We ran r2SCAN on sillenite-type bismuth silicon oxide and found that its distance to the convex hull is 0.0 meV/atom, its E_coh is 4.16 eV/atom, its ρ is 9.08 g/cm^3 and its energy of formation including the spin-orbit interaction is -1.313 eV/atom. As measured, it has a density of 9.2 g/cm³ (sillenite).